| Formula | Symmetry | Case | Method | Result |
|---|---|---|---|---|
| orthorhombic ScYO₃ | Pnma | uniaxial strain ∥ [100]: +1.5% | SevenNet-0+D3(BJ) (machine-learned potential) | strain energy per atom 1.963 meV atom⁻¹; uniaxial normal stress (compression negative) 3.432 GPa |
| triclinic Li₂HAsS₄ | P1 | at the lattice parameters of Li₂HPS₄ | GAM | conduction-band effective mass 1.12 m_0 |
| tetragonal AlPtFe₂C | P4/mmm | - | DFT-PBEsol | density ρ 9.919 g cm⁻³; mean NN distance 2.067 Å; a 3.752 Å; unit-cell edge length c 4.112 Å; mean distance between the platinum site and the 2 closest atoms 2.056 Å |
| orthorhombic Sc₂GaN₃ | Cmcm | - | DFT-PBEsol | volume per atom 12.4 Å^3/atom |